* Mg₃TiRh₄ in P4/mmm: PBEsol+DMFT long-time d-shell moment in the paramagnet (maximum over sites) 0.057 μB, maximum equal-time d-shell moment 1.543 μB, quasiparticle mass enhancement 1.111
* Co₆Fe₃Al₂In in Immm: PBEsol+DMFT long-time d-shell moment in the paramagnet (maximum over sites) 2.590 μB, maximum equal-time d-shell moment 2.791 μB
* Tl₂CrF₆ in P3̄m1, (112̄0) surface plane, 8.7-Å-thick slab: PBEsol+DMFT long-time d-shell moment in the paramagnet (maximum over sites) 2.881 μB, maximum equal-time d-shell moment 3.016 μB
* Zr₂Co₃Al in P6₃/mmc, (101̄0) surface plane, 4.4-Å-thick slab: PBEsol+DMFT long-time d-shell moment in the paramagnet (maximum over sites) 0.726 μB, maximum equal-time d-shell moment 1.549 μB, quasiparticle mass enhancement 1.594
* Zr₅Fe₄Rh in P4/mmm: PBEsol+DMFT long-time d-shell moment in the paramagnet (maximum over sites) 0.548 μB, maximum equal-time d-shell moment 1.789 μB, quasiparticle mass enhancement 1.675
* MnNb₂S₆ in C2/m, sheet, 2 ML: PBEsol+DMFT (remark: not the ground state) long-time d-shell moment in the paramagnet (maximum over sites) 3.200 μB, maximum equal-time d-shell moment 3.413 μB
* O3-NaTiS₂ in R3̄m, V(Ti) (q = 0) center, 28 atoms per supercell: PBEsol+DMFT long-time d-shell moment in the paramagnet (maximum over sites) 0.291 μB, maximum equal-time d-shell moment 1.487 μB
* corundum-type In₂S₃, Pd(In) center, substitution level 1/12: PBEsol+DMFT long-time d-shell moment in the paramagnet (maximum over sites) 0.251 μB, maximum equal-time d-shell moment 0.940 μB
* TiWCr₂N₂ in P4mm, C(N) center (next to 1 Cr, 1 Ti and 4 W), substitution level 1/8: PBEsol+DMFT long-time d-shell moment in the paramagnet (maximum over sites) 0.262 μB, maximum equal-time d-shell moment 1.977 μB
* Co₂AgS₄ in I4₁/amd, Bi(Ag) center, substitution level 1/4: PBEsol+DMFT long-time d-shell moment in the paramagnet (maximum over sites) 0.075 μB, maximum equal-time d-shell moment 1.304 μB
* ordered WVS₃.₅Se₀.₅ in P3m1: PBEsol+DMFT long-time d-shell moment in the paramagnet (maximum over sites) 0.490 μB, maximum equal-time d-shell moment 1.828 μB
* FeCo₂InN in P4/mmm, P(N) center, substitution level 1/6: PBEsol+DMFT long-time d-shell moment in the paramagnet (maximum over sites) 1.563 μB, maximum equal-time d-shell moment 2.190 μB
* WCr₂, (001) film, slab thickness of about 13 Å: PBEsol+DMFT long-time d-shell moment in the paramagnet (maximum over sites) 1.807 μB, maximum equal-time d-shell moment 2.693 μB, quasiparticle mass enhancement 2.516
* NbW₃S₆Te₂ in P3m1: PBEsol+DMFT long-time d-shell moment in the paramagnet (maximum over sites) 0.208 μB, maximum equal-time d-shell moment 1.690 μB
* Mn₂NiAl₃ in P4/mmm, (101) surface plane, 8.0-Å-thick slab: PBEsol+DMFT long-time d-shell moment in the paramagnet (maximum over sites) 3.652 μB, maximum equal-time d-shell moment 3.764 μB
* TiNbAu in P4/nmm: PBEsol+DMFT long-time d-shell moment in the paramagnet (maximum over sites) 0.124 μB, maximum equal-time d-shell moment 1.751 μB, quasiparticle mass enhancement 1.144
* LaMnAl₃ in R3̄m: PBEsol+DMFT long-time d-shell moment in the paramagnet (maximum over sites) 0.254 μB, maximum equal-time d-shell moment 1.855 μB
* MnPt₂O₆ in P3̄1m: PBEsol+DMFT long-time d-shell moment in the paramagnet (maximum over sites) 3.010 μB, maximum equal-time d-shell moment 3.189 μB
* CrMn₂Al in P4/mmm, (110) surface plane, 6.0-Å-thick slab: PBEsol+DMFT long-time d-shell moment in the paramagnet (maximum over sites) 1.709 μB, maximum equal-time d-shell moment 2.604 μB, quasiparticle mass enhancement 2.790
* ordered Fe₃Ga₀.₅Al₀.₅ in P4/mmm, Ni(Fe) center (next to 4 Al and 8 Fe), 8.33% Ni-doped: PBEsol+DMFT long-time d-shell moment in the paramagnet (maximum over sites) 1.834 μB, maximum equal-time d-shell moment 2.346 μB
* β1-Cu3Al in Fm-3m, Mo substituting for Al, 1 in 8: PBEsol+DMFT long-time d-shell moment in the paramagnet (maximum over sites) 1.166 μB, maximum equal-time d-shell moment 2.118 μB
* BaMn₃As₃ in P6₃/m, (0001) surface plane, 6.1-Å-thick slab: PBEsol+DMFT long-time d-shell moment in the paramagnet (maximum over sites) 2.501 μB, maximum equal-time d-shell moment 2.977 μB
* MnPtGe in P6̄m2, (112̄0) surface plane, 6.4-Å-thick slab: PBEsol+DMFT long-time d-shell moment in the paramagnet (maximum over sites) 3.931 μB, maximum equal-time d-shell moment 4.030 μB
* B3 MgSe, Rh(Mg) center, 6.25% Rh-doped: PBEsol+DMFT long-time d-shell moment in the paramagnet (maximum over sites) 2.357 μB, maximum equal-time d-shell moment 2.458 μB
* Fe₃AlSi₂ in P4/mmm, (110) surface plane, 5.8-Å-thick slab: PBEsol+DMFT long-time d-shell moment in the paramagnet (maximum over sites) 1.039 μB, maximum equal-time d-shell moment 1.948 μB, quasiparticle mass enhancement 1.957
* spinel MgTi₂O₄: PBEsol+DMFT long-time d-shell moment in the paramagnet (maximum over sites) 0.405 μB, maximum equal-time d-shell moment 1.347 μB
* Ba₂LaRuO₆ in R3̄, Se(Ru) center, substitution level 1/4: PBEsol+DMFT (remark: not the ground state; doubtful: the run may have ended in a false, metastable or unconverged electronic or spin state) long-time d-shell moment in the paramagnet (maximum over sites) 2.176 μB, maximum equal-time d-shell moment 2.495 μB
* La4Ni3PtSn2 in Cm: PBEsol+DMFT long-time d-shell moment in the paramagnet (maximum over sites) 0.080 μB, maximum equal-time d-shell moment 1.009 μB, quasiparticle mass enhancement 1.154
* LaCoBN in P4/nmm, (100) surface plane, 12.9-Å-thick slab: PBEsol+DMFT long-time d-shell moment in the paramagnet (maximum over sites) 0.230 μB, maximum equal-time d-shell moment 1.425 μB, quasiparticle mass enhancement 1.228
* Zr₂CoPt₃Si₄ in P4̄m2, V(Si) (q = 0) center (site 2 of 3), 40 atoms per supercell: PBEsol+DMFT long-time d-shell moment in the paramagnet (maximum over sites) 0.283 μB, maximum equal-time d-shell moment 1.402 μB
* Ti₂MnTe₆ in P3̄m1, Mn(Ti) (q = 0) center, 36 atoms per supercell: PBEsol+DMFT long-time d-shell moment in the paramagnet (maximum over sites) 3.469 μB, maximum equal-time d-shell moment 3.638 μB
* Hf₆MnAs₂ in P6̄2m, P(As) center, substitution level 1/6: PBEsol+DMFT long-time d-shell moment in the paramagnet (maximum over sites) 0.769 μB, maximum equal-time d-shell moment 2.097 μB